Simulation summary

Ba3PbZr2O9 [P-3m1] | DFT-PBEsol | volume 14.9 Å³ per atom
Mg2Bi2O7 [C2/m] | optB86b-vdW+U | hole mass (harmonic mean over directions) 1.415 m_e